SnHf2SiO8 (P2/m), on the lattice of SnGe2SiO8 / HSE06 / nearest-neighbor distance averaged over all atoms 1.869 angstrom / ⟨d_NN⟩ (Hf site, 6-fold coordination) 1.995 angstrom
ScSeF (C2/m, no. 12), under biaxial strain of +2.25% in the (001) plane, other dimensions fixed / HSE06+D3 / nearest-neighbor distance averaged over all atoms 2.347 angstrom / distance from fluorine to the closest atom in its first coordination shell 2.192 angstrom / maximum first-shell bond length around fluorine 2.207 angstrom
Au2B (Pnnm, no. 58), fixed Pt2B cell / PBEsol / nearest-neighbor distance averaged over all atoms 2.127 angstrom / ⟨d_NN⟩ (Au site, 3-fold coordination) 2.158 angstrom
HfCoGe2 (P4/nmm, no. 129), under biaxial strain of +4.5% in the (110) plane, other dimensions fixed / r2SCAN / nearest-neighbor distance averaged over all atoms 2.560 angstrom / distance from germanium to the closest atom in its first coordination shell 2.372 angstrom / maximum first-shell bond length around germanium 2.970 angstrom
MnFe2Si (Fm-3m), +1.6% biaxial strain in the (110) plane, other dimensions held / PBEsol / nearest-neighbor distance averaged over all atoms 2.402 angstrom / distance from manganese to the closest atom in its first coordination shell 2.405 angstrom / maximum first-shell bond length around manganese 2.426 angstrom
CaZrIr2 (P4/mmm), -4.5% biaxial strain in the (001) plane, other dimensions held / r2SCAN / nearest-neighbor distance averaged over all atoms 2.775 angstrom / distance from calcium to the closest atom in its first coordination shell 2.945 angstrom / maximum first-shell bond length around calcium 3.584 angstrom
Al2C (P-3m1, no. 164), fixed Al2B cell / r2SCAN / nearest-neighbor distance averaged over all atoms 2.271 angstrom / ⟨d_NN⟩ (C site, 3-fold coordination) 1.829 angstrom
MgCu3B (Pm-3m, no. 221), fixed MgNi3B cell / r2SCAN / nearest-neighbor distance averaged over all atoms 2.071 angstrom / ⟨d_NN⟩ (Cu site, 2-fold coordination) 1.913 angstrom
IrPdCuGa (F-43m, no. 216), under biaxial strain of +2% in the (001) plane, other dimensions fixed / r2SCAN / nearest-neighbor distance averaged over all atoms 2.630 angstrom / distance from copper to the closest atom in its first coordination shell 2.630 angstrom / maximum first-shell bond length around copper 2.630 angstrom
MgCd3Te4 (P3m1, no. 156), under uniaxial strain of +2% in the [1-100] direction, other dimensions fixed / HSE06 / nearest-neighbor distance averaged over all atoms 2.843 angstrom / distance from cadmium to the closest atom in its first coordination shell 2.854 angstrom / maximum first-shell bond length around cadmium 2.865 angstrom
BiFeB2O6 (R-3, no. 148), fixed YFeB2O6 cell / HSE06 / nearest-neighbor distance averaged over all atoms 1.525 angstrom / ⟨d_NN⟩ (Bi site, 6-fold coordination) 2.346 angstrom
beta-Ge3N4, [1-100], [11-20] shear strain component = +1.2% / r2SCAN / nearest-neighbor distance averaged over all atoms 1.834 angstrom / distance from germanium to the closest atom in its first coordination shell 1.831 angstrom / maximum first-shell bond length around germanium 1.846 angstrom